DFT results

H$_{2}$O$_{2}$-induced Ge–N bond breaking without O–O dissociation at an oxidized germanium nitride surface in water (cluster model: Ge(OH)$_{3}$-NH$_{2}$), 3 further explicit waters, etchant at 1 mol/L, associative path | ωB97M-V/C-PCM//B3LYP-D4 (remark: this method missed its lab check) | Gibbs energy barrier at 25 °C (largest rise from the reactants or any minimum reached first): 54.2 kJ/mol | log10 of the Eyring rate per bond in s⁻¹ (25 °C, 1 mol/L of etchant): 3.3
aqueous reaction of water with the SiGe model cluster Si(GeH$_{3}$)$_{2}$(OH)-GeH$_{3}$ that breaks the Si–Ge bond, 3 further explicit waters, in pure water, an alternative to the lowest path found, direct path with no adduct | LC-ωPBE-D3(BJ)/SMD//B3LYP-D4 (remark: this method missed its lab check; ωB97M-V's barriers for Ge and SiGe are far above those from measured etch rates) | Gibbs energy barrier at 25 °C (largest rise from the reactants or any minimum reached first): 101.3 kJ/mol
oxidative attack of H$_{2}$O$_{2}$ on the Si–Si bond of Si(SiH$_{3}$)(OH)$_{2}$–SiH$_{3}$ (a cluster representing silicon) in water, 3 further explicit waters, etchant at 1 mol/L, an alternative to the lowest path found, multistep oxidation | DLPNO-CCSD(T)/CBS//B3LYP-D4 plus ωB97M-V/SMD solvation (remark: this method missed its lab check) | Gibbs energy barrier at 25 °C (largest rise from the reactants or any minimum reached first): 99.4 kJ/mol
Si–Si bond cleavage by aqueous OH⁻ at the (100)-like SiF$_{2}$-Si edge site of the H-terminated Si10 cage cluster, 3 further explicit waters, etchant at 1 mol/L, associative path | ωB97M-V/C-PCM//B3LYP-D4 (remark: this method missed its lab check; rough, as its top isn't a saddle) | Gibbs energy barrier at 25 °C (largest rise from the reactants or any minimum reached first): 43.7 kJ/mol | log10 of the Eyring rate per bond in s⁻¹ (25 °C, 1 mol/L of etchant): 5.1
aqueous cleavage of the Ge-S bond of Ge(OH)3-SGeH3 (a cluster model of sulfur-passivated germanium) by HCl, 3 further explicit waters, etchant at 1 mol/L, its parts already together, associative path | PBE0-D3(BJ)/SMD//B3LYP-D4 (remark: this method missed its lab check) | Gibbs energy barrier at 25 °C (largest rise from the reactants or any minimum reached first): 73.4 kJ/mol | log10 of the Eyring rate per bond in s⁻¹ (25 °C, 1 mol/L of preassociated etchant): -0.1
reaction in water in which the HO$_{2}$⁻ anion oxidizes the Ge–H bond of the Ge cluster model GeH(GeH$_{3}$)$_{2}$-H, 1 further explicit water, etchant at 1 mol/L, one-step oxidation | r²SCAN-D4/SMD//B3LYP-D4 (remark: this method missed its lab check; with so few waters the separated reactants lie too high, so the etchant seems too reactive; ωB97M-V's barriers for Ge and SiGe are far above those from measured etch rates) | Gibbs energy barrier at 25 °C (largest rise from the reactants or any minimum reached first): 78.7 kJ/mol | log10 of the Eyring rate per bond in s⁻¹ (25 °C, 1 mol/L of etchant): -1.0
aqueous cleavage of the Ge-Si bond of Ge(OSiH3)2(SiH3)-SiH3 (a cluster model of SiGe under its native oxide) by HF, 3 further explicit waters, etchant at 1 mol/L, associative path | ωB97M-V/SMD//B3LYP-D4 (remark: this method missed its lab check; ωB97M-V's barriers for Ge and SiGe are far above those from measured etch rates) | Gibbs energy barrier at 25 °C (largest rise from the reactants or any minimum reached first): 155.5 kJ/mol | log10 of the Eyring rate per bond in s⁻¹ (25 °C, 1 mol/L of etchant): -14.5 | log10 of the second-order Eyring rate constant per bond in L mol⁻¹ s⁻¹ (25 °C, dilute limit): -14.5
aqueous-phase Si–Cl scission of SiCl$_{3}$-Cl by HF, 3 further explicit waters, etchant at 1 mol/L, associative path | ωB97M-V/SMD//B3LYP-D4 (remark: this method missed its lab check) | Gibbs energy barrier at 25 °C (largest rise from the reactants or any minimum reached first): 58.1 kJ/mol | log10 of the Eyring rate per bond in s⁻¹ (25 °C, 1 mol/L of etchant): 2.6 | log10 of the second-order Eyring rate constant per bond in L mol⁻¹ s⁻¹ (25 °C, dilute limit): 2.6
aqueous cleavage of the Si-H bond of Si(SiH3)(CH3)(OH)-H (a cluster model of silicon with carbon) by OH⁻, 3 further explicit waters, etchant at 1 mol/L, associative path | r²SCAN-D4/SMD//B3LYP-D4 (remark: this method missed its lab check) | Gibbs energy barrier at 25 °C (largest rise from the reactants or any minimum reached first): 53.6 kJ/mol | log10 of the Eyring rate per bond in s⁻¹ (25 °C, 1 mol/L of etchant): 3.4
F⁻-induced rupture of the Si–Si bond in the model silicon cluster Si(SiH$_{3}$)F$_{2}$-SiH$_{3}$ in water with NH$_{4}$⁺ present, 3 further explicit waters, etchant at 1 mol/L, its parts already together, an alternative to the lowest path found, associative path | ωB97M-V/SMD//B3LYP-D4 (remark: this method missed its lab check; rough, as a constrained structure stands in for a saddle) | Gibbs energy barrier at 25 °C (largest rise from the reactants or any minimum reached first): 63.0 kJ/mol
reaction of the OH⁻ anion with Si(OH)$_{2}$F–OSi(OH)$_{3}$ (model compound for SiO$_{2}$) that cleaves the Si–O linkage in water, 6 further explicit waters, etchant at 1 mol/L, associative path | LC-ωPBE-D3(BJ)/SMD//B3LYP-D4 (remark: this method missed its lab check) | Gibbs energy barrier at 25 °C (largest rise from the reactants or any minimum reached first): 45.5 kJ/mol | log10 of the Eyring rate per bond in s⁻¹ (25 °C, 1 mol/L of etchant): 4.8
oxidation of the Si-Si bond in the silicon cluster model Si(SiH$_{3}$)$_{2}$(OH)-SiH$_{3}$ by aqueous H$_{2}$O$_{2}$/HF, 3 further explicit waters, etchant at 1 mol/L, its parts already together, an alternative to the lowest path found, multistep oxidation | PBE0-D3(BJ)/SMD//B3LYP-D4 (remark: this method missed its lab check) | Gibbs energy barrier at 25 °C (largest rise from the reactants or any minimum reached first): 91.8 kJ/mol